DFT results

isolated B⁰–Bi⁰ atom pair, ΔE = E_pair − ΣE_atom, lowest electronic state identified / scalar-relativistic CCSD(T) (remark: not checked against measurements) / interaction energy at a separation of 0.7 Å 241.3 eV
Ru3 cluster on Ir(111), lowest-energy isomer identified, without surface reaction / DFT (PBEsol) (remark: the same calculation in r2SCAN+rVV10 missed its lab check; its magnetic state differs between methods) / binding energy per atom relative to isolated adatoms (positive = bound) 0.64 eV / detachment energy of one atom to an isolated adatom 1.12 eV / energy per atom relative to the bulk metal 1.45 eV / energy released per atom on forming the adsorbed cluster from free gas-phase atoms (positive if exothermic) 6.31 eV
half-monolayer (2×1) phase of O in triply coordinated sites on Mo(110), C atom (bonded to 3 H and Ga, and to Mo of the surface) of intact adsorbed GaMe3, adsorbed at an areal density of 0.89/nm² / RPBE ΔSCF on r2SCAN+rVV10 geometries (remark: its lab check passed, but had no case like this; at best metastable, as a reacted form is lower) / C 1s core-electron binding energy (CEBE) from E_F on a scale anchored to one measured line 283.39 eV
bare amorphous InGaZnO4, Zr atom (bonded to 4 Cl, and to 2 O of the surface) of intact adsorbed ZrCl4, coverage 0.86 per nm² / r2SCAN on r2SCAN+rVV10 geometries (remark: one small patch, and a learned potential made the glass) / initial-state Bader charge of Zr (no core hole) 2.50 e / q_Bader(Zr) with the core hole (hole charge included) 2.45 e / Bader electron gain ΔN of the adsorbate in response to core ionization (overestimates the transferred charge) 0.43
a Si vacancy near the interface of HfO2/SiO2 on Si0.75Ge0.25(001) strained to Si, 1.7 Å into the Si0.75Ge0.25 from interface 1, the upper (001) face of Si0.75Ge0.25 against SiO2, at a site bonded to 1 Ge + 3 Si / TASK (remark: one site in one model; one charge is only metastable; a nearby site is lower; a lower state of another sort isn't counted; includes a wider rearrangement of the stack; the same calculation in HSE06 missed its lab check) / (+1/0) charge transition level above the VBM of Si0.75Ge0.25 -0.36 eV
unsupported (001) nanosheet comprising 6 cationic layers of orthorhombic Pca21-HfO2, 4 H2O added per 26 Å² cell on each of the two surfaces, polar c axis, (+) and (−) faces those of the as-cut slab / r2SCAN+rVV10 (remark: not checked against measurements; the film left that phase as it relaxed, and what it became depends on the search) / effective CN in cation plane 1, counted from the surface toward which the polarization points 6.8 / effective CN in cation plane 2, counted from the surface toward which the polarization points 6.7 / effective CN in cation plane 3, counted from the surface toward which the polarization points 6.7 / effective CN in cation plane 4, counted from the surface toward which the polarization points 6.7 / effective CN in cation plane 5, counted from the surface toward which the polarization points 6.7 / effective CN in cation plane 6, counted from the surface toward which the polarization points 6.8
epitaxial Al0.25Ga0.75N on GaN(0001) with no misfit strain relaxation, N atom (bonded to 1 H at 1.00 Å, 1 Al at 1.91 Å and 2 Ga at 1.97 Å; bonded to the added H; 3.9 Å into the Al0.25Ga0.75N from the interface at the N face (000-1) of GaN) at interstitial H (charge +1; 4.9 Å into the Al0.25Ga0.75N from the interface at the N face (000-1) of GaN) in a stack / PBEsol ΔSCF on HSE06 geometries (remark: atoms' shifts narrowly missed their lab check; one small model of the interface; the alloy is an ordered stand-in) / ΔBE (N 1s, same atom, with defect minus without) 1.13 eV / initial-state contribution to the N 1s core-level shift relative to the same atom without the defect 0.73 eV / final-state (screening) contribution to the N 1s binding energy shift relative to the same atom in the defect-free structure 0.40 eV
a free-standing (111) film of 5 cation layers cut from monoclinic (P21/c) ZrO2, bare / r2SCAN+rVV10 (remark: not checked against measurements; the k-mesh can miss a band edge) / E_vac − E_CBM(bulk) averaged over both faces 3.06 eV
isolated Mo⁰–Ba⁰ atom pair, head-on approach along the lowest potential curve found, at the stated c.m. energy / scalar-relativistic Hartree-Fock (remark: not checked against measurements) / closest-approach distance at 3 eV 2.366 Å / closest-approach distance at 10 eV 1.881 Å / closest-approach distance at 30 eV 1.567 Å / closest-approach distance at 100 eV 1.260 Å / closest-approach distance at 300 eV 0.985 Å / closest-approach distance at 1000 eV 0.716 Å
corundum (Al2O3), point defect Ru_i, charge +2, atom: Ru with 6 O at 2.05 Å and 2 Al at 2.27 Å, part of the defect / DFT (r2SCAN) / ground-state partial charge on ruthenium from Bader analysis 0.76 e
2D MoS2 (one monolayer thick) after uptake of 5.7 F atoms per nm², removal of one surface atom as SF4(g), 1.40 nm² surface cell / rev-vdW-DF2//r2SCAN+rVV10 (remark: not checked against measurements; a rebuilt layer, which a real surface needn't reach; an upper bound; its electronic state is in doubt) / removal energy of the most easily removed site found, with surface species providing any ligands 2.04 eV
hexagonal TaN [P-6m2], Cu solute, rich limits from the elemental reference phases or the onset of spontaneous vacancy formation, neglecting secondary compound phases / DFT (r2SCAN) (remark: not checked against measurements; this route is in doubt) / equilibrium activation energy for diffusion by the interstitial mechanism, relative to its most stable site (Ta-rich limit) 7.70 eV / equilibrium activation energy for diffusion by the interstitial mechanism, relative to its most stable site (N-rich limit) 10.35 eV
the gas-phase ion-pair formation e⁻ + SnS2 → SnS⁺ + S⁻ + e⁻ / PBE0-D3(BJ)//ωB97X-D3(BJ) (remark: not checked against measurements) / reaction threshold energy from thermochemistry at 0 K 9.47 eV
zinc blende AlN co-doped with 25% Mg and 25% Ti on the cation sites, stress-free, Al24Mg12Ti12N48 SQS supercell, one configuration / DFT (LDA) (remark: the same calculation in HSE06 missed its lab check) / calculated band-gap energy (counting any defect levels) 1.14 eV
elementary step *CH3CCH3 → *CH3CCH2 + *H on the Si/Ti-terminated (131) facet of TiSi2 (C54 structure, a < b < c) / RPBE//rev-vdW-DF2 / forward activation barrier from the adsorbed reactant 0.48 eV
hydrolysis of the Si–O bond in the SiO2 cluster model Si(OSiH3)(OH)2-OSiH3 by H2O in aqueous solution, associative mechanism, in pure water, 3 extra water molecules treated explicitly / ωB97M-V/SMD//B3LYP-D4 (remark: this method missed its lab check; the change with temperature is unreliable) / free energy of activation ΔG_act (80 °C, max. rise from reactants or any prior minimum) 101.6 kJ/mol / log10 of the Eyring rate constant per bond (s⁻¹) in pure water at 80 °C -2.2 / free energy of activation ΔG_act (160 °C, max. rise from reactants or any prior minimum) 118.0 kJ/mol / log10 of the Eyring rate constant per bond (s⁻¹) in pure water at 160 °C -1.3
adsorbate-free Pt(111), one impact of a neutral 14.3 eV Xe atom, projectile launched 45° from the normal, aimed to miss one top-layer platinum atom by 0.44 Å and another by 1.89 Å, 0 K substrate / r2SCAN molecular dynamics (remark: not checked against measurements; one trajectory, not a mean) / reflected Xe kinetic energy 5.37 eV / energy ratio E_1/E_0 of the scattered Xe projectile 37.5 % / angle of reflection θ_r of Xe relative to the normal 42 ° / angle between the incoming and outgoing velocity vectors of the reflected xenon 95 °
In-Ga-Zn oxide (amorphous, 5:1:3 metal atomic ratio), O atom (bonded to 2 In and 2 Zn; 3.26 Å from the defect) at an O vacancy holding two H (charge 0; as two H on metals; the missing O was bonded to 2 In and 1 Zn; nearest metals In at 2.1 Å, In at 2.1 Å, Zn at 2.2 Å, In at 3.2 Å and Zn at 3.2 Å) / LAK on r2SCAN geometries (remark: such values missed their lab check; a learned potential made the glass) / oxygen-17 quadrupolar coupling C_Q 4.93 MHz
Pnma Rh2Si(010) under a thin melt-quenched Al2O3 layer, 50×10¹⁴ atoms/cm² in the layer, 2-sample average, 80 Å² lateral cell / DFT (r2SCAN) (remark: not checked against measurements; a learned potential made the layer; a wider cell would probably scatter more) / k∥-conserving fraction of electron reflection 0.61 / interband reflection fraction for electrons 0.56
clean GaN(0001)-2×2 with Ga adatoms, strained by +3.0% in its plane, neutral In atom on Ga's site, 1.11 nm² surface cell / RPBE//r2SCAN+rVV10 (remark: r2SCAN+rVV10 missed its lab check) / segregation energy from the fifth atomic layer to an adatom's place (negative if favourable) -1.09 eV / segregation energy from the fifth atomic layer to the top atomic layer (a site that bears an adatom) (negative if favourable) -0.71 eV / segregation energy from the fifth atomic layer to the top atomic layer (a threefold site) (negative if favourable) -0.40 eV / relative energy of the impurity in the third vs. the fifth atomic layer (negative if the third is more stable) -0.01 eV
dried a-SiO2 with strained, exposed Si atoms and 1.4 free OH groups per nm², C atom (bonded to 2 H and 2 C; one of 2 alike) of intact adsorbed trimethyl(pyrrolidino)silane, adsorbed at an areal density of 0.69/nm² / r2SCAN+rVV10 (remark: one small patch, and a learned potential made the glass; the surface is metastable, as it has a lower form) / C-H bond distance 1.09 Å / minimum C–C bond length 1.51 Å / length of the longest carbon–carbon bond 1.54 Å / height along the surface normal, measured from the adsorbate-free slab's topmost heavy atom 0.6 Å
aqueous-phase scission of the silicon–tin bond in SiH2(OH)-SnH3 (a molecular model for SiGeSn) by the HF2⁻ ion, 3 additional explicit water molecules, 1 M etchant, direct pathway without adduct formation / PBE0-D3(BJ)/SMD//B3LYP-D4 (remark: this method missed its lab check; in ωB97M-V/SMD it lies below a neighboring minimum, so is no barrier from that side) / Gibbs energy ΔG of transition state 3 (hydrogen transfer step) with respect to infinitely separated reactants at 25 °C -5.7 kJ/mol
ZrCl2 + F⁻ channel of DEA to gaseous ZrFCl2 / B2GP-PLYP-D3(BJ)//ωB97X-D3(BJ) (remark: not checked against measurements) / reaction threshold energy from thermochemistry at 0 K 3.46 eV
wurtzite GaN, point defect V_N, charge 0, spin 1/2, about Cs symmetry, nucleus: Ga with 3 N at 1.95 to 2.00 Å, 3.16 Å from the atom with the most spin, mean of 2 alike / PBEsol on HSE06 geometries / e²qQ/h for ⁶⁹Ga 25.8 MHz / Voronoi spin population of the atom 0.129 electrons